{"compound": "first transition state in the aqueous cleavage of the B-N bond of B(NH2)2-NHB(NH2)2 (a cluster model of boron nitride) by acid hydrolysis with H3O⁺", "system": "3 further explicit waters, etchant at 1 mol/L, associative path; at this point: B-O forms", "method": "B3LYP-D4/C-PCM", "B-N distance (bond to the leaving group) [Å]": 1.450, "magnitude of the imaginary frequency [cm-1]": 215, "B-O distance (forming bond) [Å]": 1.944, "angle between the forming bond and the bond to the leaving group [degrees]": 100}